Calculated properties

When a (210)-oriented ordered W<sub>0.25</sub>Mo<sub>0.75</sub> surface (space group #225) is calculated with r2SCAN, the work function is 4.14 eV.
When a (100)-oriented V<sub>5</sub>GeSi<sub>2</sub> surface (space group #140) is calculated with PBEsol, the work function is 4.20 eV.
We ran PBEsol on the (11-20) surface of Cu2ZrSn (space group P63/mmc) and found that its work function is 4.63 eV.
We ran r2SCAN on a (10-17)-oriented Sc<sub>5</sub>C surface (space group #166) and found that its work function is 3.11 eV.
When a (103)-oriented WIr<sub>2</sub> surface (space group #62) is calculated with r2SCAN, the work function is 5.02 eV.
When a (111)-oriented Gd<sub>4</sub>Co<sub>3</sub>Ga<sub>16</sub> surface (space group #123) is calculated with r2SCAN, the work function is 3.72 eV.
We ran r2SCAN on a (111)-oriented NbAl surface (space group #65) and found that its work function is 4.51 eV.
We ran PBEsol on a (100)-oriented TiTa<sub>3</sub>Nb<sub>2</sub> surface (space group #65) and found that its work function is 4.71 eV.